{"compound": "amorphous InGaZnO4 (cooled at 3 K/ps)", "system": "In atom (bonded to 4 O; 2.58 Å from the defect) at interstitial H (charge -1; as a hydroxyl; nearest metals Ga at 2.5 Å, Zn at 2.5 Å, In at 2.6 Å, In at 2.6 Å and Zn at 3.3 Å)", "method": "DFT (r2SCAN)", "remark": "such values missed their lab check, which had only other elements; a learned potential made the glass; it may ionize in a larger cell; metals trap two of the electrons, and in HSE06 such forms are almost never as stable as charge +1", "indium-115 quadrupolar coupling C_Q [MHz]": -156, "asymmetry ηQ of the quadrupole coupling tensor": 0.74}